Computed values

* low quartz (SiO2), Sn-Al pair (SnSi–AlSi), charge +1, spin 1, about C1 symmetry, nucleus: O with 1 Si at 1.68 Å and 1 Al at 1.79 Å, 2.76 Å from the atom with the most spin: r2SCAN on HSE06 geometries (remark: HSE06, which gave the structure, may spread the hole too far; in a test radical the isotropic part was over 25% off the all-electron value) isotropic ¹⁷O hyperfine coupling a -31.7 MHz, axial ¹⁷O hyperfine coupling b (A∥ = a + 2b) -42.6 MHz
* H2O2-induced oxidation in water of the In–As linkage in an In(OH)2(H2O)–AsH2 cluster representing InAs, 3 more waters included explicitly, 1 mol dm⁻³ etchant, oxidation proceeds stepwise: ωB97M-V/C-PCM//B3LYP-D4 (remark: this method missed its lab check; the change with temperature is unreliable; probably too high, as this functional overestimates saddles with a long O-O bond; the metal has fewer neighbors than in many solids, so may react far more easily than its film; the metal may hold too few waters; ωB97M-V's barriers on metals are below measured ones) log10 of the Eyring rate per bond in s⁻¹ (80 °C, 1 mol/L of etchant) -5.2
* near-interfacial C_i defect in an a-Al2O3/a-InGa3Zn2O8 stack, 0.8 Å into the amorphous InGa3Zn2O8 from interface 2, bonded to 1 Ga + 2 O at charge +2, bonded to 1 Ga + 1 In + 1 O at charge 0: HSE06 (remark: one site in one model; one charge is only metastable; the glass itself may hold the carrier; includes a wider rearrangement of the stack; this method missed its lab check; includes rebonding) mass-weighted displacement ΔQ between the charge states (+2/0) 23.2 amu^½ Å
* the second intermediate in the aqueous cleavage of the Si-N bond of SiF3-N(CH3)2 (a cluster model of SiCN) by H3PO4, 3 further explicit waters, etchant at 1 mol/L, associative path; at this point: adduct: ωB97M-V/SMD//B3LYP-D4 Si-N Wiberg bond order (bond to the leaving group) 0.45, intrinsic atomic orbital charge on the central Si 1.92 e, intrinsic atomic orbital charge on the leaving N -0.48 e
* amorphous In-Ga-Zn oxide (In:Ga:Zn = 3:1:1), O atom (bonded to 1 In and 2 Zn; 2.91 Å from the defect) at an O vacancy (charge +2; the missing O was bonded to 3 In and 1 Zn; nearest metals Zn at 2.1 Å, In at 2.3 Å, In at 2.4 Å, In at 2.6 Å and Ga at 3.8 Å): r²SCAN (remark: not checked against measurements; a learned potential made the glass; without the cell's charged background, about 0.2 eV higher per unit of positive charge; with the core hole its sign may differ) initial-state O 1s binding-energy shift (relative to its element's mean in the defect-free film) -0.39 eV, initial-state O 1s binding-energy shift (relative to the same atom without the defect) 0.27 eV
* amorphous Al2O3 surface at a coverage of 7.2 OH per nm², N atom (bonded to 2 C and Ta; one of 4 alike) of intact adsorbed Ta(NMe2)5, adsorption density 0.45 nm⁻²: HSE06 ΔSCF on r2SCAN+rVV10 geometries (remark: its lab check passed, but had no case like this; one small patch, and a learned potential made the glass; the surface is metastable, as it has a lower form; partly dissociated, with a bond stretched by over 18%; at best metastable, as a reacted form is lower; a bond of the surface opens) core-level N 1s binding energy (from the vacuum level of the adsorbate-free surface, calibrated to one measured line) 402.44 eV
* 4-atom copper cluster adsorbed on the (2×1)-reconstructed Si(100) surface passivated by one NH2 and one H per dimer, with all NH2 aligned on one side of the row, lowest-energy isomer identified, without surface reaction: rev-vdW-DF2 (remark: the same calculation in r2SCAN+rVV10 missed its lab check; an atom lies within the surface; may include a change of the surface itself; includes the cost of raising sunken adatoms to the surface; includes a change of depth between the clusters; rests on an intact structure that is metastable against reacting with the surface) energy to detach one atom as an isolated adatom 0.67 eV
* Ge in #227, Au dopant at an Ge lattice site, 1/2⟨110⟩{001} Lomer edge dislocation,, Burgers vector 1/2⟨110⟩, line along ⟨110⟩, glide plane (001), core structure: 5/7 ring, one defect per 16.1 Å of line: dielectric-dependent r2SCAN hybrid on r2SCAN geometries (remark: the same calculation in r2SCAN missed its lab check in Si; may be much too strong, as the cell's other dislocations add to the shear; an electronic state is unsure; the crystal between the cell's cores is strongly sheared) binding energy to the dislocation (positive if they attract, Fermi level 12% of the way up the gap, charge -1 at the core and +1 in the bulk) 0.84 eV